The point defect Hg$_\text{Zn}$ in YHfZn$_{2}$ (P4/mmm, tetragonal) (1-in-16 replacement) was studied in DFT-r2SCAN, where its substitution energy equals 0.13 eV.
ScTi$_{2}$Co$_{3}$ (P4/mmm, tetragonal) was studied in DFT-r2SCAN, where its computed band gap equals 0.00 eV.
The (11$\bar{2}$0) face of UPt (R$\bar{3}$m, rhombohedral) (4.3 Å thin film) was studied in DFT-PBEsol, where its mean distance to the nearest neighbour equals 2.745 Å, its distance between the film's outermost nuclei equals 2.772 Å and its shortest distance between two atoms equals 2.642 Å.
Within DFT-PBEsol, the (11$\bar{2}$0) face of BaMg$_{2}$Ag$_{4}$Zn (R$\bar{3}$m, rhombohedral) (11.5 Å thin film) is found to have a density of states within about 0.2 eV of the Fermi level of 0.506 states/eV per atom.
Within DFT-r2SCAN, the neutral point defect Y$_\text{i}$ in Y$_{2}$Zn$_{4}$GaAl$_{3}$ (P$\bar{4}$m2, tetragonal) (30-atom supercell) is found to have a largest shift of a host atom of 1.217 Å.
The point defect Sn$_\text{Ge}$ (next to 3 Cu and 6 Sc) in ScCuGe (P31m, trigonal) (1-in-9 replacement) was studied in DFT-r2SCAN, where its lattice constant a equals 6.541 Å, its lattice constant c equals 3.993 Å, its mean distance from the doped site to its 9 nearest neighbours equals 2.780 Å and its change in volume per atom equals 2.080 %.
Within PET-OMat-S (machine-learned potential), the (110) face of TiRuPtAl (P4mm, tetragonal) (8.9 Å thin film) is found to have a surface energy of 1.56 J/m².
Na3Sr2CaSb2Bi (Amm2) was studied in DFT-r2SCAN, where its mean electron mass equals 0.21 electron masses.
The (101) face of Zr$_{2}$TiO$_{6}$ (P4$_{2}$/mnm, tetragonal) (8.5 Å thin film) was studied in DFT-HSE06, where its computed smallest direct gap equals 5.545 eV.
The (11$\bar{2}$0) face of Ca$_{2}$LaAg$_{2}$Ge$_{2}$ (R$\bar{3}$m, rhombohedral) (6.8 Å thin film) was studied in DFT-r2SCAN, where its density of states within about 0.2 eV of the Fermi level equals 0.471 states/eV per atom.
VSn2O6 (C2/m) was studied in LAK (remark: doubtful: it includes the strain energy of another functional's geometry), where its energy of formation equals -2.18 eV per atom.
Within HSE12, the (110) face of monoclinic HfO$_{2}$ (P2$_{1}$/c, monoclinic) (3.6 Å thin film) is found to have an electron affinity of 1.96 eV. In experiments on HfO2 (phase not stated), the electron affinity is 2.5 eV.
The (100) face of Sr$_{2}$HfSnO$_{6}$ (I4/m, tetragonal) (5.7 Å thin film) was studied in DFT-r2SCAN, where its mean distance to the nearest neighbour equals 2.083 Å, its distance between the film's outermost nuclei equals 4.906 Å and its shortest distance between two atoms equals 1.905 Å.
Within DFT-HSE06, the (010) face of SrRhBi (P2$_{1}$/m, monoclinic) (4.5 Å thin film) (remark: doubtful: it includes the strain energy of another functional's geometry) is found to have a surface energy of 0.80 J/m².
Within DFT-r2SCAN, the (100) face of La$_{2}$Al$_{2}$Ge (Cmcm, orthorhombic) (8.2 Å thin film) (remark: doubtful: the cells may differ in a second way, such as a distortion that only some of them made, so their differences needn't come from the stated change) is found to have a work function of 3.20 eV.
Within DFT-PBEsol, the (110) face of BaSrSi (F$\bar{4}$3m, cubic) (5.5 Å thin film) is found to have an ionization potential of 2.52 eV.
Within DFT-r2SCAN, Au substituting for Pd in YPdGe2 (C2/m) (1 in 8) (remark: doubtful: the cells may differ in a second way, such as a distortion that only some of them made, so their differences needn't come from the stated change) is found to have a density of states within about 0.4 eV of the Fermi level of 0.309 states/eV per atom.
Within DFT-r2SCAN, SrRh$_{2}$Zn$_{2}$ (Fmmm, orthorhombic) is found to have a lattice constant a of 6.012 Å, a lattice constant b of 6.022 Å and a lattice constant c of 20.86 Å.
The point defect Co$_\text{Si}$ in chalcopyrite MgSiAs$_{2}$ (1-in-10 replacement) was studied in DFT-r2SCAN, where its net spin moment of the cell equals 3 μB and its largest spin moment on one atom equals 2.070 μB.
Within DFT-PBEsol, the (010) face of Bi$_{2}$InS$_{4}$Cl (C2/m, monoclinic) (7.8 Å thin film) is found to have a computed smallest direct gap of 2.011 eV.
The point defect Mn$_\text{Mo}$ (next to 12 Al) in WMo$_{3}$Cu$_{2}$Al$_{10}$ (Cmmm, orthorhombic) (1-in-6 replacement) was studied in DFT-r2SCAN, where its density of states within about 0.4 eV of the Fermi level equals 0.196 states/eV per atom, its spin polarisation near the Fermi level equals -6.35 %, its net spin moment of the cell equals 1.952 μB and its largest spin moment on one atom equals 2.726 μB.
Within r2SCAN+rVV10, the (001) face of pyrite-type FeTe$_{2}$ (15.4 Å thin film) is found to have a surface energy of 1.01 J/m².
Sr$_{8}$RhAu$_{2}$ (C2/m, monoclinic) was studied in DFT-HSE06 (remark: doubtful: it includes the strain energy of another functional's geometry), where its energy of formation equals -0.37 eV per atom.
Within DFT-PBEsol, a neutral Au vacancy in BaAuAgGe2 (I-4m2) (25-atom cell, from the pure elements) is found to have a defect formation energy of 1.24 eV.
Within DFT-PBEsol, the (110) face of ordered PbSe$_{0.75}$Te$_{0.25}$ (P4/mmm, tetragonal) (9.3 Å thin film) is found to have a surface energy of 0.27 J/m².
The (11$\bar{2}$0) face of Sc$_{2}$SiSe (R$\bar{3}$m, rhombohedral) (7.6 Å thin film) was studied in vdW-DF2, where its work function equals 3.99 eV.
Within DFT-HSE06, NbVO$_{5}$ (P2$_{1}$/m, monoclinic) is found to have a computed widest gap near the Fermi level of 3.526 eV and a computed gap between filled and empty levels of 3.526 eV.
The neutral point defect V$_\text{Te}$ (site 5 of 6) in a sheet of Bi$_{5}$SbSe$_{3}$Te$_{6}$ (30-atom supercell) was studied in r2SCAN+rVV10 (remark: doubtful), where its electron affinity equals 4.59 eV.
The (10$\bar{1}$0) face of AlNbC$_{2}$ (R$\bar{3}$m, rhombohedral) (9.0 Å thin film) was studied in DFT-r2SCAN, where its density of states within about 0.2 eV of the Fermi level equals 0.308 states/eV per atom.
Within DFT-HSE06, Mg$_{2}$OsRuO$_{8}$ (P2, monoclinic) (remark: doubtful) is found to have a largest spin moment on one atom of 1.888 μB.
A neutral Si vacancy in Ge3Si (R-3) (64-atom cell, Si-rich) was studied in DFT-PBEsol, where its defect formation energy equals 0.44 eV.
MgVO$_{2}$ (C2/m, monoclinic) was studied in PBEsol+DMFT, where its largest lasting moment of a d shell in the paramagnet equals 2.880 μB and its largest instantaneous moment of a d shell equals 2.961 μB.